First-principles data

At the r²SCAN level, Ta₇LaN₂ in No. 123 shows a ρ of 13.41 g/cm3, an E_hull (compound itself excluded from the hull) of 279 meV/atom, an energy of cohesion of 7.26 eV per atom and a N(E_F) of 0.75 per eV per atom.

According to r²SCAN, BeTiSi₂ in No. 139 has a ρ of 3.60 g/cm3, an energy of cohesion of 4.75 eV per atom and a N(E_F) of 0.24 per eV per atom.

At the r²SCAN level, NaBeF3 in Pm-3m shows a ρ of 3.41 g/cm3 and an energy of cohesion of 4.66 eV per atom.

At the r2SCAN+rVV10 level, La₃SbO₃ in No. 12 shows a ρ of 6.34 g/cm3, an E_hull (compound itself excluded from the hull) of -9 meV/atom and an energy of cohesion of 6.55 eV per atom.